Simulation summary

HSE06 on r2SCAN geometries run on amorphous InGaZnO4 of low density (4.75 g/cm³), Zn atom (neighbours O at 1.80, 1.88 and 2.09 Å; nearest metal Ga at 2.83 Å; 2.53 Å from the defect) at an O vacancy (charge +2; the missing O was bonded to 1 In and 2 Zn; nearest metals In at 2.3 Å, Zn at 2.5 Å, Zn at 2.8 Å, Ga at 3.2 Å and Ga at 3.4 Å) (remark: such values missed their lab check; a learned potential made the glass) finished: ⁶⁷Zn quadrupolar coupling constant C_Q = -52.1 MHz, electric-field-gradient (EFG) asymmetry η = 0.68